Calculated properties

TiSi2 (021) [Cmcm] on an orthorhombic YScO3 (100) substrate by r2SCAN+rVV10 → shortest distance across 1.73 Å, interface dipole 1.97 eV
P63/mmc Tc(0001) on Immm K2PtS2(001), fit 2 by r2SCAN+rVV10 → shortest distance across 3.29 Å, interface dipole 2.66 eV
cubic Au (100) on a cubic Mg3NF3 (100) substrate by r2SCAN+rVV10 → shortest distance across 2.39 Å, interface dipole 1.86 eV
cubic VN (100) on a cubic Co2MnAl (100) substrate by r2SCAN+rVV10 → shortest distance across 1.89 Å
Fm-3m Ag(110) on P-4m2 Ga2AsP(100) [zincblende (110)] by r2SCAN+rVV10 → shortest distance across 2.46 Å, interface dipole -0.514 eV
cubic MgAu (100) on a rhombohedral InGaZnO4 (11-20) substrate by r2SCAN+rVV10 → shortest distance across 1.97 Å, interface dipole -0.479 eV
hexagonal Nb3Se4 (10-10) on a cubic SiC2N4 (100) substrate by r2SCAN+rVV10 → shortest distance across 2.16 Å, interface dipole -2.70 eV
orthorhombic IrSi (010) on an orthorhombic BaPdS2 (110) substrate by r2SCAN+rVV10 → shortest distance across 2.19 Å, interface dipole 2.16 eV
hexagonal WN (10-10) on a cubic SiC2N4 (100) substrate by r2SCAN+rVV10 → shortest distance across 1.77 Å, interface dipole -1.80 eV
Cmcm SrSn(010) on Cmc21 BaMgF4(010) by r2SCAN+rVV10 → shortest distance across 2.51 Å, interface dipole 0.425 eV
tetragonal WSi2 (110) on a tetragonal La2O2Te (103) substrate, lattice match 3 by r2SCAN+rVV10 → shortest distance across 1.76 Å, interface dipole 1.43 eV
hexagonal TiB2 (10-12) on a monoclinic Zn3Mo2O9 (101) substrate by r2SCAN+rVV10 → shortest distance across 1.86 Å, interface dipole -1.12 eV
tetragonal Zr2Ni (101) on a cubic PbSe (110) substrate by r2SCAN+rVV10 → shortest distance across 2.39 Å, interface dipole -0.527 eV
P6/mmm SrPd5(10-10) on Fm-3m CaSe(100) by r2SCAN+rVV10 → shortest distance across 2.56 Å, interface dipole 1.99 eV
hexagonal Ru2B3 (10-12) on an orthorhombic AlGaN2 (010) [wurtzite (10-10)] substrate by r2SCAN+rVV10 → shortest distance across 1.48 Å, interface dipole 0.741 eV
orthorhombic NiB (111) on an orthorhombic AlGaN2 (110) [wurtzite (10-10)] substrate, lattice match 2 by r2SCAN+rVV10 → shortest distance across 1.46 Å, interface dipole 0.950 eV
hexagonal Er (0001) on a cubic HfO2 (111) substrate by r2SCAN+rVV10 → shortest distance across 2.16 Å, interface dipole 0.170 eV
cubic NdHg (111) on a cubic HfO2 (111) substrate by r2SCAN+rVV10 → shortest distance across 2.31 Å, interface dipole 0.501 eV
tetragonal YSi2 (001) on an orthorhombic BaPdS2 (010) substrate by r2SCAN+rVV10 → shortest distance across 2.19 Å, interface dipole 1.56 eV
hexagonal Be (0001) on an orthorhombic Ag2SO4 (001) substrate by r2SCAN+rVV10 → shortest distance across 1.66 Å, interface dipole 0.434 eV
orthorhombic CuSe2 (001) on a cubic Cu2O (111) substrate, lattice match 2 by r2SCAN+rVV10 → shortest distance across 2.25 Å, interface dipole 0.552 eV
cubic Fe3Al (111) on a rhombohedral NiBr2 (0001) substrate by r2SCAN+rVV10 → shortest distance across 2.52 Å, interface dipole -1.09 eV
cubic Na (110) on a rhombohedral CdCN2 (01-12) substrate by r2SCAN+rVV10 → shortest distance across 2.41 Å, interface dipole -0.375 eV
cubic Au (111) on an orthorhombic CdP2 (100) substrate, lattice match 2 by r2SCAN+rVV10 → shortest distance across 2.39 Å, interface dipole 0.976 eV
cubic Pd (110) on a tetragonal Th2N2Te (103) substrate by r2SCAN+rVV10 → shortest distance across 2.03 Å, interface dipole 0.976 eV
Fd-3m C(111) on Pnnm InS(010) by r2SCAN+rVV10 → shortest distance across 1.86 Å
R-3m Bi(0001) on Fm-3m BaF2(111), fit 2 by r2SCAN+rVV10 → shortest distance across 3.05 Å, interface dipole 0.277 eV
hexagonal AuSn (0001) on an orthorhombic AgCuS (001) substrate by r2SCAN+rVV10 → shortest distance across 2.51 Å, interface dipole -0.904 eV
cubic PtIn2 (110) on a monoclinic Cu2SiS3 (010) substrate by r2SCAN+rVV10 → shortest distance across 2.38 Å, interface dipole -0.497 eV
cubic Ag (111) on a tetragonal Ba3SiO5 (112) substrate by r2SCAN+rVV10 → shortest distance across 2.38 Å, interface dipole 1.98 eV
hexagonal WN (0001) on a tetragonal CuAlSe2 (103) substrate by r2SCAN+rVV10 → shortest distance across 2.51 Å, interface dipole -0.0976 eV
hexagonal C (0001) on a rhombohedral Y6WO12 (10-11) substrate by r2SCAN+rVV10 → shortest distance across 2.99 Å, interface dipole -0.480 eV